First-principles data

1. m-HfO2, complex formed by Hf-site Nb and the N interstitial, charge -1, spin 1/2, about C1 symmetry, nucleus: Hf with 7 O at 2.02 to 2.28 Å, 3.28 Å from the atom with the most spin: r²SCAN on HSE06 geometries (remark: hardly checked against measurements for such a metal; this charge is never the stable one; the isotropic part lacks core polarization) isotropic ¹⁷⁷Hf hyperfine coupling a 6.33 MHz, axial ¹⁷⁷Hf hyperfine coupling b (A∥ = a + 2b) 0.22 MHz